DFT results

formula & symmetry & system & method & result \\
\hline
C15 TaCr2 & - & +2.25% (111) biaxial strain & GAM & density of states within about 0.2 eV of the Fermi energy 1.007 states/eV per atom; E(ε) − E(0) 16.23 meV atom⁻¹; average of the two in-plane principal stresses (tension taken as positive) 8.928 GPa \\
CaZn2GeSi & I-4m2 & - & GGA-PBEsol & ΔEf -0.26 eV per atom \\
TiTaSi3C5 & P3m1 & - & GGA-PBEsol & ΔEf -0.03 eV per atom \\
IrPt4 & I4/m & - & GGA-PBEsol & density of states within about 0.4 eV of the Fermi energy 1.379 states/eV per atom \\
AgSiP & R3m & - & HSE & ΔEf -0.08 eV per atom \\
Ba3Y & Fm-3m & - & WC & ΔEf 0.14 eV per atom \\
Sc4N3 & Pm-3m & - & r²SCAN & theoretical density 4.039 g/cm³; mean nearest-neighbour distance 2.251 Å; lattice parameter a 4.501 Å; mean radius of the first coordination shell around the scandium site 2.251 Å \\
Al2NP & Pmn21 & +3% biaxial strain in the (001) plane & GGA-PBEsol & volume 15.1 A^3/atom \\
MgZn5S3Se3 & P3m1 & +2.4% (0001) biaxial strain & OFR2 & calculated smallest direct gap 1.821 eV \\
ordered Al0.5Ga0.5Sb0.25As0.75 & Pmm2 & - & HSE & calculated smallest direct gap 1.340 eV \\
Ba2InPO6 & Fm-3m & +0.75% (001) biaxial strain & r²SCAN & volume 12.5 A^3/atom \\
MoNi3 & I4/mmm & at the lattice parameters of MoPt3 & r²SCAN & net spin moment 0.14 μ_B/atom \\